* Al5InLa5 (No. 187): r²SCAN ħω_ph at 50% of cumulative ρ(77 K) 8.2 meV
* V3Cu (Cmmm): r²SCAN ħω_ph at 50% of cumulative ρ(77 K) 21 meV
* Pd4Y3 (No. 148): r²SCAN ħω_ph at 50% of cumulative ρ(77 K) 8.6 meV
* AlRh2Sc (No. 225): r²SCAN ħω_ph at 50% of cumulative ρ(77 K) 18 meV
* SnAuY (No. 186): PBEsol with spin–orbit coupling ħω_ph at 50% of cumulative ρ(77 K) 8.4 meV
* Hf4C3N (No. 221): PBEsol with spin–orbit coupling ħω_ph at 50% of cumulative ρ(77 K) 17 meV
* Ir2Si (No. 62): PBEsol with spin–orbit coupling ħω_ph at 50% of cumulative ρ(77 K) 13 meV
* PdRhGe2 (No. 26): r²SCAN ħω_ph at 50% of cumulative ρ(77 K) 9.1 meV
* PtSrAs (No. 194): PBEsol with spin–orbit coupling ħω_ph at 50% of cumulative ρ(77 K) 8.6 meV
* MgZr2 (R-3m): r²SCAN ħω_ph at 50% of cumulative ρ(77 K) 9.8 meV
* C14 ZrAl2 (P63/mmc): r²SCAN ħω_ph at 50% of cumulative ρ(77 K) 21 meV
* NiScSi (No. 62): r²SCAN ħω_ph at 50% of cumulative ρ(77 K) 17 meV
* Ca6Mg2O (Fm-3m): r²SCAN ħω_ph at 50% of cumulative ρ(77 K) 12 meV
* NdZn5 (P6/mmm): r²SCAN ħω_ph at 50% of cumulative ρ(77 K) 10 meV
* Al3CuCa2 (No. 194): r²SCAN ħω_ph at 50% of cumulative ρ(77 K) 18 meV
* NiCaGe (No. 129): r²SCAN ħω_ph at 50% of cumulative ρ(77 K) 10 meV
* tetragonal Ta5Si3: PBEsol with spin–orbit coupling ħω_ph at 50% of cumulative ρ(77 K) 15 meV
* Sc3As2Te (No. 194): r²SCAN ħω_ph at 50% of cumulative ρ(77 K) 19 meV
* Y2Cu2Te (P-6m2): PBEsol with spin–orbit coupling ħω_ph at 50% of cumulative ρ(77 K) 10 meV
* Ni2CaSi2 (No. 139): r²SCAN ħω_ph at 50% of cumulative ρ(77 K) 16 meV
* CuPd3Sr2Ge4 (No. 115): r²SCAN ħω_ph at 50% of cumulative ρ(77 K) 7.6 meV
* Zn2AuRhBa4 (No. 187): PBEsol with spin–orbit coupling ħω_ph at 50% of cumulative ρ(77 K) 7.5 meV
* WTi (No. 38): PBEsol with spin–orbit coupling ħω_ph at 50% of cumulative ρ(77 K) 17 meV
* SnAgY (No. 186): PBEsol with spin–orbit coupling ħω_ph at 50% of cumulative ρ(77 K) 11 meV
* Ru3Ta (No. 139): r²SCAN ħω_ph at 50% of cumulative ρ(77 K) 15 meV
* Y2PS (No. 166): r²SCAN ħω_ph at 50% of cumulative ρ(77 K) 18 meV
* SnCuHf (No. 186): PBEsol with spin–orbit coupling ħω_ph at 50% of cumulative ρ(77 K) 11 meV
* Ta4GaC3 (P63/mmc): r²SCAN ħω_ph at 50% of cumulative ρ(77 K) 16 meV
* PtMnTi2 (No. 123): PBEsol with spin–orbit coupling ħω_ph at 50% of cumulative ρ(77 K) 9.1 meV
* YNi4Al (Cmmm): r²SCAN ħω_ph at 50% of cumulative ρ(77 K) 16 meV
* Ga3Rh4Mg (No. 166): r²SCAN ħω_ph at 50% of cumulative ρ(77 K) 17 meV
* Heusler Ni2LiGe: r²SCAN ħω_ph at 50% of cumulative ρ(77 K) 13 meV